MgAuAl (P4/nmm, No. 129), (112) face by r2SCAN -> surface energy 0.91 J/m²
Na₂PbNiO₄ (P4₁22, No. 91), temperature: 300 by r²SCAN+U -> share of the heat-carrying phonons' scattering that is by four-phonon collisions at 300 K by the Boltzmann equation in r2SCAN+U 3.9 %, free path beyond which half of the heat is carried at 300 K by the Boltzmann equation in r2SCAN+U 78.0 nm
CuNbO₃ (R3c, No. 161) by r2SCAN -> density 6.12 g/cm³, energy above competing phases 79 meV/atom, cohesive energy 5.87 eV/atom
HfAl2 (Fd-3m), spin-orbit: if heavy by Ziman's formula (on r²SCAN's electron-phonon coupling, with PBEsol's spin-orbit correction) -> rise of the phonon-limited resistivity with temperature at 300 K in r2SCAN, with any correction for spin-orbit coupling 0.375 % per K
AgGaAl₄ (Cmcm, No. 63) by optB86b-vdW -> volume 16.7 Å³ per atom
Bi2GeTeO8 (P-1) by r²SCAN+rVV10 with the gap of HSE06, with independent particles -> highest principal long-wave refractive index 2.24, energy of the single oscillator that stands for its dispersion 8.4 eV
Li₂AlBS₄ (I4̄, No. 82) by evGW0 -> calculated band gap 5.10 eV
TiNbO4 (I-4m2) by r2SCAN (remark: the magnetic order is undecided) -> lead of parallel spins over the best other order 6 meV per magnetic atom